Simulation summary

According to DFT-PBEsol, GeSi₃O₈ in No. 5 (-1% equibiaxial strain in (001)) has an electron effective mass m* of 0.60 m0. At the DFT-r2SCAN level, Pb₃STe₂ in No. 139 (+0.8% equibiaxial strain in (001)) shows an electron effective mass m* of 0.20 m0. According to DFT-PBEsol, YScGaN3 in P3m1 has an electron effective mass m* of 0.35 m0. At the PBE+D3(BJ) level, berndtite (SnS₂) in No. 164 (+1.6% equibiaxial strain in (0001), other strain components zero) shows an electron effective mass m* of 0.41 m0.